{"compound": "regular Si-Si bond with added H and NH2 near the interface of SiO2 on Si(001) (model 2)", "system": "in the silicon, 1.9 Å away from interface 1", "method": "HISS", "remark": "one site in one model; a lower structure may be missing; not checked against measurements", "passivation reaction energy (negative if exothermic) exchanging atoms with H2 molecules and N2 molecules (Fermi level at mid-gap of Si) [eV]": -1.12, "passivation reaction energy (negative if exothermic) from NH3 (Fermi level at mid-gap of Si) [eV]": 0.11}